Computed values

When a neutral Se_Mo center (site 1 of 3) in orthorhombic Mo3 Nb1 S4 Se4 (Pmm2, orthorhombic) (periodic cell with 24 atoms) is calculated with rVV10, the density of states within about 0.4 eV of the Fermi energy is 0.504 states/eV per atom. We ran HSE06 on monoclinic zirconium monosilicide (C2/c, monoclinic) and found that its density of states within about 0.4 eV of the Fermi energy is 0.257 states/eV per atom. When tetragonal Ni9 Si2 Zn1 (P4/mmm, tetragonal) is calculated with r2SCAN+rVV10, the density of states within about 0.4 eV of the Fermi energy is 0.638 states/eV per atom, the spin polarization near the Fermi level is -43.56 % and the maximum local spin moment is 0.478 μB. When a neutral V_Ga center (site 1 of 4) in tetragonal Ga9 Sc1 Y2 (P4/mmm, tetragonal) (periodic cell with 24 atoms) is calculated with r2SCAN, the density of states within about 0.4 eV of the Fermi energy is 0.361 states/eV per atom. When a neutral Ti_In center in hexagonal C2 In1 Sn1 Ti4 (P-6m2, hexagonal) (periodic cell with 32 atoms) is calculated with OFR2, the density of states within about 0.4 eV of the Fermi energy is 0.549 states/eV per atom. When Ta4BiS7 (R-3m) (far pair) is calculated with rev-vdW-DF2, the density of states within about 0.4 eV of the Fermi energy is 0.504 states/eV per atom. When a Ti_Sc center in hexagonal Mg2 Pd3 Sc3 (P6_3/mcm, hexagonal) (1 of 12 replaced) is calculated with HSE06, the density of states within about 0.4 eV of the Fermi energy is 0.600 states/eV per atom. When orthorhombic Co1 Cu2 Sc3 (Cmmm, orthorhombic) is calculated with HISS, the density of states within about 0.4 eV of the Fermi energy is 0.542 states/eV per atom, the spin polarization near the Fermi level is -2.77 % and the maximum local spin moment is 1.648 μB. We ran EV93 on a neutral V_Co center in rhombohedral Co3 Ir1 Zr2 (R-3m, rhombohedral) (periodic cell with 24 atoms) and found that its density of states within about 0.4 eV of the Fermi energy is 1.241 states/eV per atom. When a neutral Zr_W center in monoclinic C4 Mo1 W1 Zr2 (P2/m, monoclinic) (periodic cell with 32 atoms) is calculated with HISS, the density of states within about 0.4 eV of the Fermi energy is 0.251 states/eV per atom. When orthorhombic Ag1 Hf1 Sc1 (Pnma, orthorhombic) is calculated with LDA, the density of states within about 0.4 eV of the Fermi energy is 1.019 states/eV per atom. When a neutral C_i center in hexagonal ordered Hf0.5Ti1.5C (P6_3/mmc, hexagonal) (periodic cell with 48 atoms) is calculated with HISS (remark: doubtful: the cells may differ in a second way, such as a distortion that only some of them made, so their differences needn't come from the stated change), the density of states within about 0.4 eV of the Fermi energy is 0.354 states/eV per atom.